Mo(CO)(NO)* on Mo(321)
functional: rev-vdW-DF2
remark: some starts fell apart, so it may be short-lived
minimum Mo-Mo bond length between adsorbate and surface: 2.52 Å
shortest adsorbate-to-substrate C–Mo bond distance: 2.22 Å
shortest adsorbate-to-substrate O–Mo bond distance: 1.99 Å
shortest adsorbate-to-substrate N–Mo bond distance: 2.05 Å
d_Mo–C of the adsorbed species: 2.04 Å
d_C–O of the adsorbed species: 1.34 Å

MoO(HCl)(NH)Cl₃/β-Mo₂N(001) (mixed Mo/N termination)
functional: rev-vdW-DF2
remark: some starts fell apart, so it may be short-lived
minimum Mo-Mo bond length between adsorbate and surface: 2.46 Å
shortest adsorbate-to-substrate Cl–Mo bond distance: 2.52 Å
shortest adsorbate-to-substrate N–Mo bond distance: 2.06 Å
shortest adsorbate-to-substrate O–Mo bond distance: 1.99 Å
longest Mo-Cl bond length in the adsorbate: 2.65 Å
d_Cl–H of the adsorbed species: 1.40 Å